DFT results

Task: estimate the transition-state theory on r2SCAN+rVV10 result for acetylacetone (enol) adsorbed on clean Co(0001) surface (0.84 nm² slab cell, gas phase at 10 Pa).
Answer: log10 of the equilibrium fractional coverage by the intact molecule, ignoring reactions (250 °C) -2.0

Task: estimate the r2SCAN on HSE06 geometries result for the N_O defect in α-quartz germanium dioxide in P3121 (charge +1, spin 1, about C1 symmetry, nucleus: O with 2 Ge at 1.75 Å, 3.05 Å from the atom with the most spin) (remark: a lower, rearranged state exists; in a test radical the isotropic part was over 25% off the all-electron value).
Answer: isotropic ¹⁷O hyperfine coupling a -4.86 MHz and axial ¹⁷O hyperfine coupling b (A∥ = a + 2b) -1.57 MHz

Q: What does DD-RSH-CAM give for the H_N defect in α-silicon nitride (at the 2a Wyckoff position with 3 Si nearest neighbours, average distance 1.73 Å)?
A: The distance from the H atom to its nearest neighbour, Si (charge +2) is 1.94 Å, the displacement of the H atom from the lattice site (charge +2) is 0.03 Å, the distance from the H atom to its nearest neighbour, Si (charge 0) is 1.42 Å, the displacement of the H atom from the lattice site (charge 0) is 0.68 Å, the distance from the H atom to its nearest neighbour, Si (charge -1) is 1.45 Å and the displacement of the H atom from the lattice site (charge -1) is 0.82 Å.

Task: estimate the r2SCAN ΔSCF on r2SCAN+rVV10 geometries result for a surface Ni atom (bonded to 4 Si, and to Cl of the adsorbate; 0.2 Å above the adsorbate-free surface's top heavy atom) beside intact adsorbed AlCl3 on clean (010)-oriented NiSi surface (Pnma convention, b shorter than a and c) (coverage 0.89 × 10¹⁴ cm⁻²) (remark: its lab check passed, but had no case like this; the thin slab distorts; the surface is metastable, as it has a lower form).
Answer: core-level Ni 2p3/2 binding-energy shift (relative to the substrate's own line) -0.84 eV, initial-state part of the Ni 2p3/2 shift (relative to the substrate's own line) -0.83 eV and final-state (screening) part of the Ni 2p3/2 shift (relative to the substrate's own line) -0.01 eV

Q: What does HSE06 on r2SCAN+rVV10 geometries give for a slab model of the monoclinic Hf0.5Zr0.5O2 (001) surface (P21/c, free-standing, 6 cation layers) (Hf and Zr on alternating planes, each surface covered with 2 H2O per 27 Å² cell) (remark: not checked against measurements)?
A: The energy relative to the bulk monoclinic (P21/c) phase and free H2O at 0 K is 6.9 meV per cation and the energy of the crystal that it was cut from relative to the bulk monoclinic (P21/c) phase is 0.1 meV per cation.

Task: estimate the DFT (PBEsol) result for Sb2 on S-deficient monolayer MoS2 (freestanding, one S vacancy per 16 top S sites) (best structure from the search, no reaction with the substrate) (remark: the same calculation in r2SCAN+rVV10 missed its lab check; each separated part has a vacancy of its own; the flat form isn't level).
Answer: binding energy per atom against isolated adatoms (positive if bound) -0.94 eV and energy to detach one atom as an isolated adatom -1.88 eV

Task: estimate the ωB97M-V//PBE0-D3(BJ) result for the gas-phase reaction PH2(iBu) → PH3 + Me2C=CH2 (remark: not checked against measurements).
Answer: reaction enthalpy at 298 K 78.2 kJ/mol, Gibbs energy of reaction at 298 K and 1 bar 34 kJ/mol, Gibbs energy of reaction at 500 K and 1 bar 3 kJ/mol and Gibbs energy of reaction at 700 K and 1 bar -27 kJ/mol

Q: What does RPBE ΔSCF on r2SCAN+rVV10 geometries give for a surface Ru atom (bonded to 6 Al and 4 Ru, and to Al of the adsorbate; level with the adsorbate-free surface's top heavy atom) beside intact adsorbed AlMe2(OiPr) on bare, unpassivated (110) RuAl (coverage 1.00 × 10¹⁴ cm⁻²) (remark: its lab check passed, but had no case like this; its calibration, in a metal, may not carry over; at best metastable, as a reacted form is lower)?
A: The core-level Ru 3d5/2 binding energy (from the Fermi level, calibrated to one measured line) is 278.55 eV.

Q: What does ωB97M-V//ωB97X-D3(BJ) give for gaseous Mo(CO)(N2) (name: carbonyl(dinitrogen)molybdenum) (remark: a ground state's spin is unsure; spin-contaminated)?
A: The N 2p share of the extra electron's orbital in the relaxed anion is 53 %, the Mo 4d share of the extra electron's orbital in the relaxed anion is 41 % and the root-mean-square radius of the extra electron's orbital in the relaxed anion is 1.9 Å.

Q: What does HSE06 hybrid DFT give for the Vac_Si defect in zinc-blende SiGe (ordered alloy, total magnetic moment 1 μB for q = +1 and 0 μB for q = 0) (remark: the spin is unsure)?
A: The mass-weighted displacement ΔQ between the charge states (+1/0) is 5.01 amu^½ Å and the largest displacement of an atom between the charge states (+1/0) is 0.24 Å.

Task: estimate the r2SCAN-D4/SMD//B3LYP-D4 result for the breaking of the Si-O bond in a cluster model of SiO2, Si(OSiH3)(OH)2-OSiH3, on reaction with H3PO4 in the aqueous phase (explicit solvation by 3 further H2O, 1 mol dm⁻³ etchant, by an associative mechanism) (remark: this method missed its lab check).
Answer: Gibbs energy barrier at 25 °C (largest rise from the reactants or any minimum reached first) 61.3 kJ/mol and log10 of the Eyring rate per bond in s⁻¹ (25 °C, 1 mol/L of etchant) 2.0

Task: estimate the HSE06 ΔSCF on r2SCAN+rVV10 geometries result for a C atom (bonded to 3 H and Al; 0.2 Å below the adsorbate-free surface's top heavy atom) of intact adsorbed AlMe2(OiPr) on amorphous HfO2 with a surface OH density of 6.7 nm⁻² (coverage 0.84 × 10¹⁴ cm⁻²) (remark: not checked against measurements; one small patch, and a learned potential made the glass).
Answer: core-level C 1s binding-energy shift (relative to C bonded to 3 H and Al in gaseous AlMe2(OiPr)) -1.77 eV

Q: What does transition-state theory on optB88-vdW//r2SCAN+rVV10 (no better than guessing on published processes) give for the initial uptake of dicarbonyl(cyclopentadienyl)(ethyl)ruthenium with no inhibitor on bare Ru(0001) surface relative to amorphous HfO2 with 6.7 OH nm⁻² (p_precursor = 10 Pa) (remark: r2SCAN+rVV10 missed its lab check on sticking probabilities; first steps on ideal surfaces, not a film's selectivity; one patch of a glass that a learned potential made; this approach missed its lab check on selectivity; uptake on HfO2 may be too high; uptake on Ru(0001) may be too high)?
A: The log10 of the uptake rate on Ru(0001) over that on HfO2 (150 °C) is 8.5, the log10 of the uptake rate on Ru(0001) over that on HfO2 (250 °C) is 8.0 and the log10 of the uptake rate on Ru(0001) over that on HfO2 (350 °C) is 7.7.

Task: estimate the r2SCAN with half a core hole result for an O atom (of a hydroxyl; neighbours Ga at 2.12 Å (which has 6 O), In at 2.18 Å (6 O), In at 2.33 Å (6 O); H at 0.978 Å; 0.98 Å from the defect) at interstitial H (charge +1; as a hydroxyl; nearest metals In at 2.6 Å, In at 2.8 Å, Ga at 2.8 Å, In at 2.9 Å and Ga at 3.1 Å) in amorphous 2:1:1 indium-gallium-zinc oxide (convolved with a 1 eV broadening function, energies calibrated on the observed peak of ZnO) (remark: such values missed their lab check; a learned potential made the glass).
Answer: onset of the O K-edge absorption (where the cross-section reaches 0.25 Mb) 533.65 eV, centroid of the O K-edge absorption (over 528 to 548 eV) 539.92 eV, peak energy of the O K-edge absorption (1st of 2 peaks) 535.8 eV and peak energy of the O K-edge absorption (2nd of 2 peaks) 537.8 eV

Q: What does r2SCAN meta-GGA give for a Zn atom (with a share of the trapped electrons; neighbours O at 2.02, 2.03 and 2.22 Å; nearest metal Zn at 2.36 Å; 3.41 Å from the defect) at interstitial H (charge -1; as a hydroxyl; nearest metals Zn at 2.5 Å, Zn at 2.5 Å, Zn at 2.6 Å, Zn at 2.8 Å and Zn at 3.0 Å) in amorphous In-Ga-Zn oxide (In:Ga:Zn = 1:3:6) (remark: a learned potential made the glass; it may ionize in a larger cell; metals trap two of the electrons, and in HSE06 such forms are almost never as stable as charge +1)?
A: The gain of s electrons in the atom's sphere (relative to the same atom without the defect) is 0.08.

Q: What does RPBE ΔSCF on r2SCAN+rVV10 geometries give for an N atom (in C8H24N4Ta; bonded to 2 C and Ta; N-C 1.44 Å, N-Ta 2.07 Å) of reacted Ta(NMe2)5 (split into C8H24N4Ta (on Ru) and C2H6N (on Ru)) on clean Ru(0001) surface (coverage 0.99 × 10¹⁴ cm⁻²) (remark: its lab check passed, but had no case like this; other products may be lower; the hole is probably overscreened in this small cell; a charge-transfer final state, so the main line may lie higher)?
A: The core-level N 1s binding energy (from the Fermi level, calibrated to one measured line) is 397.98 eV.

Task: estimate the r2SCAN meta-GGA result for the B1 ZrN (001)–FCC Ir (111) contact (sequence from the lowest layer up, 3:5 near-coincidence of surface cells, strains within 1.3%, 14° rotation between one crystal's close-packed rows and the next's) (remark: an idealized interface).
Answer: net Bader charge per area of the lower ZrN 5.7 e/nm² and net Bader charge per area of the upper Ir -5.7 e/nm²

Q: What does ωB97X-D3(BJ) give for gaseous SiH(NCO)⁺ (doublet, cation of: hydrido(isocyanato)silicon)?
A: The zero-point energy is 0.562 eV, the lowest harmonic wavenumber is 115 cm-1 and the highest harmonic wavenumber is 2412 cm-1.

Q: What does ωB97M-V//r2SCAN+rVV10 give for the reaction Si-H* + SiH3Cl → Si-SiH2Cl* + H2 on H-terminated Si(110) (one H per top-layer Si atom) (supercell area of 1.25 nm²) (remark: not checked against measurements)?
A: The reaction energy (from the separated reactants to the adsorbed products) is -0.14 eV, the reaction energy (from the separated reactants to the separated products) is -0.09 eV and the desorption energy of the gaseous product is 0.05 eV.

Task: estimate the HISS result for an O vacancy in amorphous In-Zn oxide (In:Zn = 2:1) (168-atom sample no. 4, Fermi level at the conduction band minimum, against ½O2) (remark: a learned potential made the glass; not checked against measurements).
Answer: lowest formation energy plus long-range migration barrier (charge +2) 3.44 eV

Q: What does HSE06 on r2SCAN geometries give for an O atom (bonded to 2 In and 1 Ga at 1.94 to 2.19 Å) in amorphous In-Ga oxide (In:Ga = 1:1) (defect-free, quenched sample 1) (remark: such values missed their lab check; a learned potential made the glass)?
A: The quadrupole coupling C_Q of ¹⁷O is -4.30 MHz.

Q: What does DLPNO-CCSD(T)/CBS//B3LYP-D4 plus ωB97M-V/SMD solvation give for the reaction in water in which H2O2 oxidizes the Si–C bond of Si(OH)3-CH3 (a molecular model of an organosilicate low-k material) (3 additional explicit water molecules, 1 M etchant, stepwise oxidation) (remark: this method missed its lab check)?
A: The Gibbs energy barrier at 25 °C (largest rise from the reactants or any minimum reached first) is 170.5 kJ/mol and the log10 of the Eyring rate per bond in s⁻¹ (25 °C, 1 mol/L of etchant) is -17.1.

Q: What does r2SCAN meta-GGA give for an In atom (bonded to 5 O; 3.40 Å from the defect) at an O vacancy holding one H (charge +1; as H on metal; the missing O was bonded to 2 In and 2 Zn; nearest metals Zn at 2.0 Å, In at 2.1 Å, In at 2.4 Å, Zn at 2.6 Å and Zn at 3.1 Å) in amorphous In-Ga-Zn oxide (In:Ga:Zn = 3:1:1) (remark: such values missed their lab check, which had only other elements; a learned potential made the glass)?
A: The quadrupole coupling C_Q of ¹¹⁵In is 146 MHz and the field-gradient asymmetry η is 0.28.

Task: estimate the HSE06 (relaxed in HSE06) result for one F atom replacing one O atom in a-InGaZnO4 (where the host O had one 1.91 Å bond to Ga and three bonds to In of 2.14, 2.26 and 2.33 Å) (remark: a learned potential made the glass; not checked against measurements; one site in one model).
Answer: reaction energy of filling the O vacancy (negative if favourable) (from ½F2, charge 0 when empty and +1 when filled, Fermi level at the conduction band minimum) -4.98 eV and reaction energy of filling the O vacancy (negative if favourable) (from ½F2, charge +2 when empty and +1 when filled, Fermi level at the conduction band minimum) -4.85 eV

Q: What does scalar-relativistic r2SCAN give for the isolated neutral Ta–Ir diatomic system (zero of energy at infinitely separated atoms, lowest electronic state obtained) (remark: not checked against measurements; lacks spin-orbit coupling, which matters here)?
A: The interaction energy (1.1 Å apart) is 165.0 eV, the interaction energy (1.2 Å apart) is 98.30 eV, the interaction energy (1.3 Å apart) is 57.40 eV, the interaction energy (1.4 Å apart) is 31.91 eV, the interaction energy (1.5 Å apart) is 16.11 eV and the interaction energy (1.6 Å apart) is 6.414 eV.

Q: What does r2SCAN+rVV10 give for a P atom (bonded to 3 F) of gaseous phosphorus trifluoride (PF3) (isolated molecule)?
A: The bond length P-F is 1.57 Å.

Task: estimate the r2SCAN meta-GGA result for an O vacancy with added H and F near the interface of amorphous SiO2 on amorphous InGaZnO4 (model 2) (0.5 Å into the amorphous InGaZnO4 from interface 1) (remark: one site in one model; shallow levels aren't counted; includes a wider rearrangement of the stack).
Answer: stable charge across the gap of amorphous InGaZnO4 2 e

Q: What does r2SCAN+rVV10 give for a near-interface Si dangling bond with one Si–Si and two Si–O back bonds in a stack of SiO2 on Si0.75Ge0.25(110) coherently strained to Si (1.4 Å into the amorphous SiO2 from interface 1, total charge 0, reaction: Si• + NH3 → Si-NH2 + H) (remark: one path at one site in one model; the released atom ends up bonded, not free; an end point may not be fully relaxed; more than one step, with one saddle converged; not checked against measurements)?
A: The forward barrier is 0.20 eV.

Task: estimate the rev-vdW-DF2 result for the process Mo(NH)F3(a) → Mo(HF)NF2(a) on a β-Mo2N(001) slab terminated by Mo/N (remark: this method puts whole depositions too far uphill).
Answer: reaction energy (each species adsorbed separately) 1.82 eV

Task: estimate the ωB97M(2)//PBE0-D3(BJ) result for the gas-phase reaction Ge(hmds)2 + H2O → Ge(hmds)(OH) + SiMe3(NHSiMe3) (hmds: bis(trimethylsilyl)amido) (remark: not checked against measurements).
Answer: reaction enthalpy at 298 K -46.6 kJ/mol

Task: estimate the r2SCAN-D4//ωB97X-D3(BJ) result for the gas-phase DEA reaction e⁻ + NbBr → Nb + Br⁻ (remark: not checked against measurements).
Answer: thermochemical threshold energy at 0 K 0.59 eV

Task: estimate the RPBE result for chlorine displaced off-center from the zirconium lattice site in Al1 Zr1 in Cmcm (remark: not checked against measurements).
Answer: formation energy relative to that of Cl's most stable site (extreme Zr-rich limit, where a native defect costs no energy) 2.79 eV, formation energy relative to that of Cl's most stable site (extreme Al-rich limit, where a native defect costs no energy) 0.42 eV and formation energy relative to that of Cl's most stable site (chemical potentials midway between their two extremes) 1.61 eV